DFT results

[r2SCAN+rVV10] Cd1 Hg2 S1 Se2(100) surface [Cmc21, #36], top layer HgSe, then CdS: tensile surface stress averaged over directions = 0.4 N/m
[DFT-r2SCAN] Ga4 Sr1(101) surface [I4/mmm, #139], top layer half a plane of Sr, then Ga: tensile surface stress averaged over directions = 0.9 N/m
[DFT-r2SCAN] As2 U1(001) surface [P4/nmm, #129], top layer As, then U: tensile surface stress averaged over directions = 2.5 N/m
[DFT-r2SCAN] C6 Ta1 Ti5(10-1) surface [C2/m, #12], top layer C6 Ta1 Ti5, then C6 Ta1 Ti5: tensile surface stress averaged over directions = 3.7 N/m
[DFT-r2SCAN] Ba1 La2 Mn1 S5(101) surface [I4/mcm, #140], top layer half a plane of S, then S and La: tensile surface stress averaged over directions = 0.1 N/m
[r2SCAN+rVV10] SrTeO3·H2O(100) surface [P21/c, #14], top layer H, then O: tensile surface stress averaged over directions = 0.4 N/m
[r2SCAN+rVV10] Sc2 Se2 Te1(011) surface [Immm, #71], top layer Se, then Sc: tensile surface stress averaged over directions = 0.3 N/m
[r2SCAN+rVV10] S2 Se1 Sr6 Te3(131) surface [C2/m, #12], top layer S2 Se1 Sr6 Te3, then S2 Se1 Sr6 Te3: tensile surface stress averaged over directions = 0.8 N/m
[DFT-r2SCAN] rock salt MnN(100) surface, top layer MnN, then MnN: tensile surface stress averaged over directions = 4.2 N/m
[DFT-r2SCAN] SrRh2Ga2 [Fddd], (001) surface, ending in Rh over SrGa2: tensile surface stress averaged over directions = 0.6 N/m
[DFT-r2SCAN] Ir1 Sn2(100) surface [Fm-3m, #225], top layer half a plane of Ir, then 2 Sn: tensile surface stress averaged over directions = -0.4 N/m
[DFT-r2SCAN] Cr1 O5 Se1(100) surface [P-1, #2], top layer half a plane of O, then Se, O, half a plane of O and O: tensile surface stress averaged over directions = 1.4 N/m
[DFT-r2SCAN] CsCl-type ScAu(100) surface, top layer half a plane of Au, then Sc: tensile surface stress averaged over directions = 1.0 N/m
[DFT-r2SCAN] La3 N5 S2 Ta2(001) surface [I4/mmm, #139], top layer S, then La: tensile surface stress averaged over directions = 1.3 N/m
[r2SCAN+rVV10] As4 Ga2 Mg1 Sn1(001) surface [I-42m, #121], top layer half a plane of Ga, then 2 As: tensile surface stress averaged over directions = -0.1 N/m
[DFT-r2SCAN] Al3 Cu1 Ni2(100) surface [P4/mmm, #123], top layer half a plane of Ni2Cu, then 3 Al: tensile surface stress averaged over directions = 2.1 N/m
[DFT-r2SCAN] Eu1 Mg1 Pb1(101) surface [Pnma, #62], top layer Pb, then Eu: tensile surface stress averaged over directions = 0.6 N/m
[r2SCAN+rVV10] LaAs2 [P21/c], (102) surface, ending in LaAs2 over LaAs2: tensile surface stress averaged over directions = 0.7 N/m
[DFT-r2SCAN] Ca1 F1 S2 Sc1(111) surface [P4/nmm, #129], top layer Ca, then S: tensile surface stress averaged over directions = 0.9 N/m
[DFT-r2SCAN] Ag1 Cu1 F8 Ni2(110) surface [Cmmm, #65], top layer half a plane of AgCu, then 2 F: tensile surface stress averaged over directions = -0.3 N/m
[DFT-r2SCAN] ε-Ag3Sn [Pmmn], (100) surface, ending in Ag3Sn over Ag3Sn: tensile surface stress averaged over directions = 2.7 N/m
[DFT-r2SCAN] B3 Ba1 F12(10-10) surface [P63/m, #176], top layer half a plane of F, then half a plane of F and B (remark: The work function lies outside the usual range, so it may be wrong): tensile surface stress averaged over directions = 0.1 N/m
[DFT-r2SCAN] Mg1 Nb2 O4(110) surface [Pbcm, #57], top layer Nb2O, then 3 O: tensile surface stress averaged over directions = 3.1 N/m
[r2SCAN+U] Ca1 O8 V3(001) surface [C2/m, #12], top layer half a plane of Ca, then O: tensile surface stress averaged over directions = 0.0 N/m